Simulation summary

| Crystal | Symmetry | Case | Functional | Remark | Result |
|---|---|---|---|---|---|
| reaction Ir(cod)(Cp)* + O* → Ir(Cp)* + cyclo[CH(O)CH2CH2CHCHCH2CH2CH]* on Ir(211) | - | cod: 1,5-cyclooctadiene | harmonic transition-state theory on optB88-vdW//rev-vdW-DF2 | the same calculation in rev-vdW-DF2 missed its lab check on barriers; an adsorbate's ring lies on the surface, and has nearly left its metal; the saddle is only one stage's, and another may be higher; the barrier may be far too high, as the path may not begin at the reactant's lowest pose; DFT didn't follow the whole path | log10 of the forward rate coefficient in s⁻¹ per surface site at 200 °C, for unit coverages of the reactants -23.0; log10 of the forward rate coefficient in s⁻¹ per surface site at 300 °C, for unit coverages of the reactants -16.8; log10 of the forward rate coefficient in s⁻¹ per surface site at 400 °C, for unit coverages of the reactants -12.5 |
| SiC | P6<sub>3</sub>mc | Ni dopant on the Si sublattice at the C core of the 90° Shockley partial on the basal plane, 4H polytype, Burgers vector 1/3⟨1-100⟩, line along ⟨11-20⟩, glide plane (0001), core structure: glide set, with the single-period reconstruction, one defect per 12.3 Å of line | r²SCAN | - | d<sub>NN</sub>(Ni) at the dislocation core, q = 0 1.86 Å; Loewdin partial charge of the nickel atom at the dislocation core, for overall defect charge 0 1.03 e; local magnetic moment of Ni at the dislocation core, charge state 0 (Hirshfeld partitioning) 1.03 Bohr magnetons; distance of the lowest-energy site from the dislocation core centre, charge state 0 1.6 Å; ΔV/V (Voronoi) of its most favorable site in the clean core (q = 0) 2.7 % |